First-principles data

A Ga atom (bonded to 4 O; 2.39 Å from the defect) at interstitial H (charge -1; as a hydroxyl; nearest metals Ga at 2.4 Å, In at 2.5 Å, In at 2.6 Å, In at 2.8 Å and Ga at 3.0 Å) in a-InGaZnO₄ (low density, 4.75 g/cc) was studied in LAK on r2SCAN geometries (remark: such values missed their lab check; a learned potential made the glass; it may ionize in a larger cell; metals trap two of the electrons, and in HSE06 such forms are almost never as stable as charge +1; the sign means little, as η is near 1), where its nuclear quadrupole coupling constant C_Q of ⁷¹Ga equals -12.1 MHz.